## hexagonal Nb2CoAl3 (#194)
DFT (r2SCAN) results
formation enthalpy: -0.47 eV atom⁻¹